When an O atom (bonded to 3 In and 1 Zn at 1.95 to 2.23 Å) in amorphous In-Zn oxide (In:Zn = 5:1) (defect-free, quenched sample 4) is calculated with r2SCAN (remark: such values missed their lab check; a learned potential made the glass), the quadrupole coupling C_Q of ¹⁷O is 2.71 MHz and the field-gradient asymmetry η is 0.28.

When the Ba_Hf-C_O associate in monoclinic HfO₂ (charge +1, spin 1/2, on the O site with 3 Hf at a mean 2.08 Å, about C1 symmetry, nucleus: O with 1 C at 1.42 Å and 3 Hf at 2.21 to 2.35 Å, 1.42 Å from the atom with the most spin) is calculated with PBEsol on HSE06 geometries (remark: this charge is never the stable one), the isotropic ¹⁷O hyperfine coupling a is -6.97 MHz, the axial ¹⁷O hyperfine coupling b (A∥ = a + 2b) is -14.0 MHz, the quadrupole coupling eQVzz/h of ¹⁷O is -7.01 MHz and the net spin on the atom (in its Voronoi cell) is 0.090 electrons.

We ran HSE06 on r2SCAN geometries on an O atom (bonded to 3 Ga at 1.80 to 2.17 Å) in non-crystalline Ga-Zn oxide of metal composition Ga:Zn = 5:1 (sample 5, generated by quenching, no defect introduced) (remark: such values missed their lab check; a learned potential made the glass; the sign means little, as η is near 1) and found that its quadrupole coupling C_Q of ¹⁷O is -5.60 MHz.

When the C_O-Ge_Ga associate in β-Ga₂O₃ (#12) (charge 0, spin 1/2, on the Ga site with 4 O at a mean 1.84 Å and the O site with 3 Ga at a mean 1.87 Å, about C1 symmetry, nucleus: C with 1 Ge at 1.83 Å and 2 Ga at 1.89 to 1.93 Å, part of the defect and with the most spin) is calculated with HSE06, the principal ¹³C hyperfine value (smallest in size) is 15.7 MHz, the principal ¹³C hyperfine value (middle in size) is 16.2 MHz, the principal ¹³C hyperfine value (largest in size) is 229 MHz and the core-polarization part of the isotropic ¹³C hyperfine coupling is -82.6 MHz.

When gaseous Zr(MeCp)2Me(OMe) (name: methoxo(methyl)bis(methylcyclopentadienyl)zirconium) is calculated with G0W0@ωB97X-D3(BJ)//ωB97X-D3(BJ) (remark: not checked against measurements), the binding energy of occupied level 19 (counted from the highest, with levels of like energy grouped) is 18.0 eV, the binding energy of occupied level 20 (counted from the highest, with levels of like energy grouped) is 20.4 eV, the binding energy of occupied level 21 (counted from the highest, with levels of like energy grouped) is 21.3 eV, the binding energy of occupied level 22 (counted from the highest, with levels of like energy grouped) is 21.3 eV, the binding energy of occupied level 23 (counted from the highest, with levels of like energy grouped) is 22.3 eV and the binding energy of occupied level 24 (counted from the highest, with levels of like energy grouped) is 23.7 eV.

We ran r2SCAN-D4/SMD//B3LYP-D4 on the aqueous cleavage of the Ga-N bond of GaF2(H2O)-NHGa(OH)2(H2O) (a cluster model of GaN) by HF with H3O⁺ (3 further explicit waters, etchant at 1 mol/L, its parts already together, a path on which the metal first binds the new group) (remark: this method missed its lab check; includes the metal's uptake of water; the metal may hold too few waters; forms with a further bridge, which can be much lower, were left out) and found that its Gibbs energy of the reactant complex relative to the separated reactants (25 °C) is -45.9 kJ/mol, its Gibbs energy of the first transition state relative to the separated reactants (Ga-F forms and H transfer, 25 °C) is -41.8 kJ/mol, its Gibbs energy of the intermediate relative to the separated reactants (with the bond whole and a new group other than water on the metal, 25 °C) is -57.6 kJ/mol, its Gibbs energy of the second transition state relative to the separated reactants (Ga-N breaks and H transfer, 25 °C) is 3.4 kJ/mol and its Gibbs energy of the product complex relative to the separated reactants (25 °C) is -93.4 kJ/mol.

We ran r2SCAN-D4//ωB97X-D3(BJ) on the gas-phase dissociative electron attachment e⁻ + LaH(tBu)2 → La(tBu)2⁻ (rearranged) + H (remark: not checked against measurements) and found that its thermochemical threshold energy at 0 K is 2.30 eV.

We ran PBEsol ΔSCF on HSE06 geometries on a Ge atom (bonded to 3 Ge at 2.48 to 2.50 Å; 0.0 Å from the defect's centre; 0.5 Å into the Ge from the interface) at a Ge dangling bond (backed by three Ge) (charge -1; 0.5 Å into the Ge from the interface) in a stack of Ge(111) with an overlayer of GeO₂ (remark: atoms' shifts narrowly missed their lab check; one small model of the interface) and found that its core-level Ge 2p binding-energy shift (relative to the same atom without the defect) is -0.87 eV, its initial-state part of the Ge 2p shift (relative to the same atom without the defect) is -0.76 eV and its final-state (screening) part of the Ge 2p shift (relative to the same atom without the defect) is -0.11 eV.

We ran PBEsol on HSE06 geometries on a Si dangling bond (backed by three N) (charge +1; 4.9 Å into the amorphous Si3N4 from the interface at the N face (000-1) of Al0.25Ga0.75N; nearest its centre are Si at 0.0 Å, N at 1.6 Å and N at 1.6 Å) in a stack of Si₃N₄/Al₀.₂₅Ga₀.₇₅N stack with interfaces on the polar Al₀.₂₅Ga₀.₇₅N faces (remark: atoms' shifts narrowly missed their lab check; one small model of the interface) and found that its initial-state Si 2p binding-energy shift caused by the defect (one atom 3.2 Å from the defect's centre) is 0.56 eV, its initial-state N 1s binding-energy shift caused by the defect (one atom 3.2 Å from the defect's centre) is 0.43 eV, its initial-state N 1s binding-energy shift caused by the defect (one atom 3.6 Å from the defect's centre, the lower in value of 2 sorts there) is 0.40 eV and its initial-state N 1s binding-energy shift caused by the defect (one atom 3.6 Å from the defect's centre, the higher in value of 2 sorts there) is 0.53 eV.

We ran rev-vdW-DF2 on HI(a) → H(a) + I(a) on the Ir(111) surface predosed with chlorine to a coverage of 7.8 atoms/nm² (1.03 nm² surface supercell) (remark: the search may have missed a lower arrangement of the layer) and found that its I-H distance in the transition state (breaking bond) is 1.74 Å, its magnitude of the transition state's imaginary frequency (rigid slab) is 443 cm-1, its net Bader charge on the adsorbate in the transition state is 0.27 e and its zero-point correction to the forward barrier is -0.06 eV.

We ran HSE06 (partly with r2SCAN force constants) + T-matrix and Boltzmann transport on Cr_Al in wurtzite AlN (charge state -1, 4 unpaired electrons, free-carrier scattering neglected, defect concentration 1 × 10²⁰ cm⁻³) (remark: the same calculation in r2SCAN missed its lab check on dopants that give free carriers; the defect's scattering is probably a little low; leaves out scattering by the defect's spin or reorientation) and found that its mean phonon-defect scattering rate from the force-constant change alone (2 THz) is 1.1 ns⁻¹, its mean phonon-defect scattering rate from the force-constant change alone (3 THz) is 7.0 ns⁻¹, its mean phonon-defect scattering rate from the force-constant change alone (4 THz) is 39 ns⁻¹, its mean phonon-defect scattering rate from the force-constant change alone (6 THz) is 170 ns⁻¹, its mean phonon-defect scattering rate from the force-constant change alone (8 THz) is 96 ns⁻¹ and its mean phonon-defect scattering rate from the force-constant change alone (12 THz) is 85 ns⁻¹.

We ran r2SCAN+rVV10 on the reaction O-H* + O-Pd(acac)* → (O)2Pd* + Hacac (later ligand exchange; following O-H* + Pd(acac)2 → O-Pd(acac)* + Hacac; the grafted Pd is bonded to one O and one OH of the surface) on amorphous SiO2 with 4.1 OH per nm² (1.45 nm² cell) (remark: this method missed its lab check on barriers; may be largely strain; one patch of a glass that a learned potential made) and found that its activation barrier (from the start of the path) is 1.04 eV and its reverse barrier (from the adsorbed products) is 0.13 eV.